First-principles data

LC-ωPBE-D3(BJ)/SMD//B3LYP-D4 run on reaction Si(OH)F2-OSiH3 + HF + H3PO4 (aq, Si-O cleavage, SiO2 cluster model), 3 further explicit waters, etchant at 1 mol/L, its parts already together, associative path (remark: this method missed its lab check; in ωB97M-V/SMD it lies below a neighboring minimum, so is no barrier from that side) finished: ΔG‡(TS2, H transfer) measured from the separated reactants at 25 °C = 40.5 kJ mol⁻¹, Gibbs free energy of TS3 (Si-O bond cleavage) relative to the separated reactants at 25 °C = 41.1 kJ mol⁻¹
LC-ωPBE-D3(BJ)/SMD//B3LYP-D4 run on reaction Si(OH)3-OHf(OH)3 + OH⁻ (aqueous Si–O cleavage, Hf silicate cluster model), 3 further explicit waters, etchant at 1 mol/L, associative path (remark: this method missed its lab check; in ωB97M-V/SMD it lies below a neighboring minimum, so is no barrier from that side; includes the metal's uptake of water; the metal may hold too few waters; forms with a further bridge, which can be much lower, were left out) finished: ΔG‡(TS2, H transfer) measured from the separated reactants at 25 °C = -14.5 kJ mol⁻¹
LC-ωPBE-D3(BJ)/SMD//B3LYP-D4 run on reaction in water of the HF2⁻ anion with the silicon nitride model compound Si(NH2)(OH)2-NHSiH3 to break the Si–N bond, 3 further explicit waters, etchant at 1 mol/L, associative path (remark: this method missed its lab check; in ωB97M-V/SMD it lies below a neighboring minimum, so is no barrier from that side) finished: ΔG‡(TS2, H transfer) measured from the separated reactants at 25 °C = 26.0 kJ mol⁻¹, ΔG‡ for H transfer via TS3 measured from the separated reactants at 25 °C = 24.8 kJ mol⁻¹
r2SCAN-D4/SMD//B3LYP-D4 run on hydrolysis of Si(CH2SiH3)(OH)2–NHSiH3 (a cluster mimicking SiCN) at the Si–N bond promoted by H3PO4(aq), 3 further explicit waters, etchant at 1 mol/L, associative path (remark: this method missed its lab check; in ωB97M-V/SMD it lies below a neighboring minimum, so is no barrier from that side) finished: ΔG‡(TS2, H transfer) measured from the separated reactants at 25 °C = 16.9 kJ mol⁻¹
ωB97M-V/C-PCM//B3LYP-D4 run on aqueous reaction Si(NH2)(OH)2-OSiH3 + H3O⁺ (acid hydrolysis of the Si-O bond, silicon oxynitride cluster model), 3 further explicit waters, etchant at 1 mol/L, associative path (remark: this method missed its lab check; in ωB97M-V/SMD it lies below a neighboring minimum, so is no barrier from that side) finished: ΔG‡(TS2, H transfer) measured from the separated reactants at 25 °C = 1.8 kJ mol⁻¹
PBE0-D3(BJ)/SMD//B3LYP-D4 run on aqueous Ge–Te oxidation reaction between Br2 and the GeH2(OH)–TeGeH3 molecular cluster model of GeTe, 3 further explicit waters, etchant at 1 mol/L, multistep oxidation (remark: this method missed its lab check; the vibrations don't confirm a saddle) finished: Gibbs energy of the second transition state relative to the separated reactants (Ge-O forms, Ge-Te breaks and Br-Br breaks, 25 °C) = -56.3 kJ/mol
PBE0-D3(BJ)/SMD//B3LYP-D4 run on aqueous cleavage of the Si-O bond of Si(OH)2-O in the ring Si(OH)2O(SiH2O)4 (a cluster model of SiO2) by water, 3 further explicit waters, in pure water, associative path (remark: this method missed its lab check; in ωB97M-V/SMD it lies below a neighboring minimum, so is no barrier from that side) finished: free energy of the second transition state (2 hydrogen transfers) with respect to the isolated reactants at 25 °C = 70.3 kJ mol⁻¹, ΔG‡ for H transfer via TS3 measured from the separated reactants at 25 °C = 71.1 kJ mol⁻¹, ΔG(TS4) vs. separated reactants (Si–O cleavage, 25 °C) = 72.8 kJ mol⁻¹
LC-ωPBE-D3(BJ)/SMD//B3LYP-D4 run on Si–N scission reaction between F⁻ and a water-solvated silicon nitride cluster (Si(NHSiH3)(NH2)2-NHSiH3), 3 further explicit waters, etchant at 1 mol/L, associative path (remark: this method missed its lab check; in ωB97M-V/SMD it lies below a neighboring minimum, so is no barrier from that side) finished: ΔG‡(TS2, H transfer) measured from the separated reactants at 25 °C = 74.1 kJ mol⁻¹
PBE0-D3(BJ)/SMD//B3LYP-D4 run on water-induced Si–O bond scission in aqueous Si(OH)3-OSiF3 (a molecular model of SiO2), 3 further explicit waters, in pure water, associative path (remark: this method missed its lab check; in ωB97M-V/SMD it lies below a neighboring minimum, so is no barrier from that side) finished: ΔG‡(TS2, H transfer) measured from the separated reactants at 25 °C = 42.3 kJ mol⁻¹
LC-ωPBE-D3(BJ)/SMD//B3LYP-D4 run on the aqueous cleavage of the Si-N bond of SiF3-NHSiH3 (a cluster model of silicon nitride) by acetic acid, 3 further explicit waters, etchant at 1 mol/L, associative path (remark: this method missed its lab check; in ωB97M-V/SMD it lies below a neighboring minimum, so is no barrier from that side) finished: ΔG‡(TS2, H transfer) measured from the separated reactants at 25 °C = 10.4 kJ mol⁻¹, ΔG‡ for H transfer via TS3 measured from the separated reactants at 25 °C = 11.8 kJ mol⁻¹
LC-ωPBE-D3(BJ)/SMD//B3LYP-D4 run on hydrolysis of B(OH)2–NHSiH3 (a cluster mimicking SiBN) at the B–N bond promoted by H3PO4(aq), 3 further explicit waters, etchant at 1 mol/L, associative path (remark: this method missed its lab check; in ωB97M-V/SMD it lies below a neighboring minimum, so is no barrier from that side) finished: ΔG‡(TS2, H transfer) measured from the separated reactants at 25 °C = 10.4 kJ mol⁻¹
ωB97M-V/SMD//B3LYP-D4 run on water-induced Si–Ge bond scission in aqueous SiH(SiH3)2-GeH3 (a molecular model of SiGe), 3 further explicit waters, in pure water, direct path with no adduct (remark: this method missed its lab check; in ωB97M-V/SMD it lies below a neighboring minimum, so is no barrier from that side) finished: ΔG‡(TS2, H transfer) measured from the separated reactants at 25 °C = 128.8 kJ mol⁻¹
DLPNO-CCSD(T)/CBS//B3LYP-D4 plus ωB97M-V/SMD solvation run on oxidation of the Si–H bond in Si(OH)F2-H by peracetic acid in aqueous solution, 3 further explicit waters, etchant at 1 mol/L, multistep oxidation (remark: this method missed its lab check; in ωB97M-V/SMD it lies below a neighboring minimum, so is no barrier from that side) finished: ΔG‡(TS2, H transfer) measured from the separated reactants at 25 °C = 46.3 kJ mol⁻¹
ωB97M-V/C-PCM//B3LYP-D4 run on aqueous cleavage of the Si-Si bond of Si(BH3⁻)(SiH3)(OH)-SiH3 (a cluster model of silicon with boron) by water, 3 further explicit waters, in pure water, direct path with no adduct (remark: this method missed its lab check; in ωB97M-V/SMD it lies below a neighboring minimum, so is no barrier from that side) finished: free energy of the second transition state (2 hydrogen transfers) with respect to the isolated reactants at 25 °C = 86.2 kJ mol⁻¹
r2SCAN-D4/SMD//B3LYP-D4 run on aqueous cleavage of the Si-O bond of Si(OH)2-O in the ring Si(OH)2O(SiH2O) (a cluster model of strained SiO2) by water, 3 further explicit waters, in pure water, associative path (remark: this method missed its lab check; in ωB97M-V/SMD it lies below a neighboring minimum, so is no barrier from that side) finished: ΔG‡(TS2, H transfer) measured from the separated reactants at 25 °C = -1.0 kJ mol⁻¹
ωB97M-V/SMD//B3LYP-D4 run on breaking of the Si–O bond in the SiO2 model compound SiF3-OSi(OH)3 by the HO2⁻ ion (its O–O bond remaining unbroken) under aqueous conditions, 3 further explicit waters, etchant at 1 mol/L, associative path (remark: this method missed its lab check; in ωB97M-V/SMD it lies below a neighboring minimum, so is no barrier from that side) finished: ΔG‡(TS2, H transfer) measured from the separated reactants at 25 °C = -21.0 kJ mol⁻¹